Calculated properties

| Compound | System | Functional | Remark | Molecular adsorption energy (negative if bound) [eV] |
|---|---|---|---|---|
| clean (110) facet of W | tetrakis(dimethylamido)zirconium adsorbed on a full inhibitor layer of aniline (bound by aniline → C6H6N* + ½ H2; 2.7 per nm²), slab cell with a surface area of 1.48 nm² | r2SCAN+rVV10 | not checked against measurements | -1.01 |
| amorphous MoO3 with 4.1 OH per nm² (a model of molybdenum's native oxide) | bis(cyclopentadienyl)ruthenium adsorbed, 1.46 nm² cell | optB88-vdW//r2SCAN+rVV10 | not checked against measurements; a structure isn't fully relaxed; an electron probably moves on adsorption; its electronic state is in doubt; one patch of a glass that a learned potential made; the adsorbed molecule is an ion | -1.19 |
| pristine TiN(100) | MoO2Cl2 adsorbed on a full inhibitor layer of benzaldehyde (bound by benzaldehyde → benzaldehyde*; 2.2 per nm²), less one molecule per cell,, slab cell with a surface area of 1.78 nm² | r2SCAN+rVV10 | not checked against measurements | -4.74 |
| amorphous Si3N4 with 4.3×10¹⁴ cm⁻² NH2 and 4.3×10¹⁴ cm⁻² NH | bis(ethylcyclopentadienyl)ruthenium adsorbed on a full inhibitor layer of (3-aminopropyl)triethoxysilane (bound by APTES → SiC9H22NO3* + H*; 1.7 per nm²), slab cell with a surface area of 1.16 nm² | rev-vdW-DF2//r2SCAN+rVV10 | not checked against measurements; one patch of a glass that a learned potential made; the reference layer relaxed to a lower form; the slab has a lower form | -0.78 |
| clean (110) facet of Mo | (cyclopentadienyl)indium adsorbed on a full inhibitor layer of aniline (bound by aniline → C6H6N* + ½ H2; 2.6 per nm²), less one molecule per cell,, slab cell with a surface area of 1.54 nm² | rev-vdW-DF2//r2SCAN+rVV10 | not checked against measurements | -1.68 |
| bare Ru(0001) | bis(ethylcyclopentadienyl)ruthenium adsorbed on a full inhibitor layer of phenol (bound by phenol → C6H5O* + ½ H2; 2.5 per nm²), less one molecule per cell,, 1.57 nm² cell | r2SCAN+rVV10 | not checked against measurements | -1.11 |
| clean (111) facet of Cu | (2,4-dimethylpentadienyl)(ethylcyclopentadienyl)ruthenium adsorbed on a full inhibitor layer of 3-hexyne (bound by hexyne → C6H9* + ½ H2; 2.7 per nm²), slab cell with a surface area of 1.48 nm² | r2SCAN+rVV10 | not checked against measurements | -0.65 |
| non-crystalline HfO2 with 6.7 surface OH groups per square nanometer | tetrakis(dimethylamido)hafnium adsorbed on a full inhibitor layer of CF3COOH (bound by CF3COOH + OH* → C2O2F3* + H2O; 4.2 per nm²), slab cell with a surface area of 1.19 nm² | rev-vdW-DF2//r2SCAN+rVV10 | not checked against measurements; one patch of a glass that a learned potential made | -0.59 |
| non-crystalline SiO2 with 4.1 surface OH groups per square nanometer | MoCl5 adsorbed on a full inhibitor layer of octylphosphonic acid (bound by OctPO3H2 + OH* → PC8H18O3* + H2O; 4.1 per nm²), slab cell with a surface area of 1.45 nm² | optB88-vdW//r2SCAN+rVV10 | not checked against measurements; one patch of a glass that a learned potential made; the slab has a lower form | -0.74 |
| hydroxylated monoclinic ZrO2(-111), with 4.5 bridging OH per nm², carrying the product of O-H* + Ru(dmpd)2 → O-Ru(dmpd)* + Hdmpd | H2 adsorbed, slab cell with a surface area of 1.33 nm² | rev-vdW-DF2//r2SCAN+rVV10 | not checked against measurements; includes a rearrangement of the surface; the precursor's own reaction is doubtful | -0.34 |